| formula | method | remark | Allen-Feldman thermal conductivity at 600 K [W/(m·K)] |
|---|---|---|---|
| amorphous Si83Ba17 oxide | r2SCAN+rVV10 | a learned potential made the glass; this method failed its lab check; its conductivities tend to be low | 0.843 |